Simulation summary

| Compound | Space group | System | Method | Remark | Result |
|---|---|---|---|---|---|
| ordered Sn$_{0.25}$Si$_{0.75}$ | Pmn2$_1$, No. 31 | on the lattice of GeSi3 | r2SCAN | - | average nearest-neighbor distance ⟨d$_{NN}$⟩ 2.318 Å; ⟨d$_{NN}$⟩ (Sn site, 4-fold coordination) 2.483 Å |
| ordered Hg$_{0.5}$Zn$_{0.5}$PbAs$_2$ | I-4, No. 82 | - | HSE06 | - | calculated band gap 0.00 eV |
| double perovskite Ba$_2$ScNbO$_6$ | - | - | r2SCAN | - | volume per atom 14.0 Å3/atom |
| Bi4SOSe2Cl4 | Cm | +4.5% uniaxial strain along [001], other dimensions held | DD-RSH-CAM | - | calculated minimum direct energy gap 2.682 eV |
| RuAl2 | I4/mmm | - | PET-OMAD-S (machine-learned potential) | without LO-TO splitting | highest optical phonon frequency at Γ 430 cm^-1 |
| FrRbK2OBr2 | I4mm | - | r2SCAN | - | volume per atom 35.4 Å3/atom |
| Ag$_2$CuPS$_4$ | I-4, No. 82 | - | PBEsol | - | volume per atom 19.3 Å3/atom |
| LiSrAs | P6$_3$/mmc, No. 194 | - | WC | - | hole effective mass (harmonic mean over directions) 0.202 m_e |
| Ba$_3$P$_2$O$_2$Se$_6$ | P-3m1, No. 164 | -0.75% biaxial strain in the (0001) plane | PET-OMat-S (machine-learned potential) | - | energy difference ΔE with respect to the unstrained lattice 0.450 meV per atom; average in-plane stress (tensile positive) -0.339 GPa |
| KGaSiSeS$_3$ | P1, No. 1 | - | HSE06 | - | volume per atom 27.5 Å3/atom |
| CuGaC4N4 | P-43m | - | HSE06 | - | calculated band gap 4.69 eV |
| ScZrMn$_4$ | F-43m, No. 216 | - | HSE06 | - | N(E) within ~0.2 eV of E$_F$ 0.380 states/eV per atom; spin polarisation in the vicinity of the Fermi level 64.51 %; largest on-site spin moment 4.114 μB |
| ordered Sc$_{0.4}$In$_{0.2}$Al$_{0.4}$N | I4mm, No. 107 | - | PET-OMAD-S (machine-learned potential) | - | formation energy per atom -1.19 eV/atom |
| GdIrSi$_3$ | I4mm, No. 107 | - | PBEsol | - | total magnetic moment per atom 1.38 μB per atom |
| Na3ClBr2 | P-3m1 | - | PBEsol | without LO-TO splitting | highest optical phonon frequency at Γ 212 cm^-1 |
| KS$_8$ | I4/mmm, No. 139 | - | HSE06 | - | volume per atom 31.9 Å3/atom |